Simulation summary

[DFT-r2SCAN] Zr2GaSi3 [Pmma]: density = 5.46 g/cm³, cohesive energy = 5.35 eV/atom, states at Fermi level = 0.257 per eV per atom
[DFT-r2SCAN] spinel cadmium aluminum oxide: density = 5.22 g/cm³, energy above competing phases = 28 meV/atom, cohesive energy = 5.49 eV/atom
[DFT-r2SCAN] Ca3SbBO3 [P6_3/mmc]: density = 3.43 g/cm³, energy above competing phases = -42 meV/atom, cohesive energy = 5.54 eV/atom
[DFT-r2SCAN] TiWN2 [Imm2]: density = 11.02 g/cm³, energy above competing phases = -9 meV/atom, cohesive energy = 6.78 eV/atom, states at Fermi level = 0.04 per eV per atom